We ran PBEsol on HSE06 geometries on the (Al$_{\mathrm{Hf}}$ + Cu$_{\mathrm{i}}$) complex in baddeleyite-type HfO$_2$ (charge +3, spin 1/2, about C1 symmetry, nucleus: Hf with 7 O at 2.02 to 2.21 Å, 2.18 Å from the atom with the most spin) (remark: the isotropic part lacks core polarization) and found that its A$_{iso}$(¹⁷⁷Hf) is -12.8 MHz and its ¹⁷⁷Hf anisotropic hyperfine parameter b (A∥ = a + 2b) is 0.46 MHz.